Computed values

crystal	symmetry	system	theory	electron work function [eV]
La2O	P4/mmm, no. 123	(1 1 0) face, 7.7 Å thick	GGA-PBEsol	2.41
NbNiAs	Pnma, no. 62	(0 0 1) face, 3.6 Å thick	r²SCAN	3.90
YCo2Si2	I4/mmm, no. 139	(1 0 0) face, 11.5 Å thick	HISS	4.23
NiAs-type NiPo	-	(10-10) face, 14.4 Å thick	HSE	4.41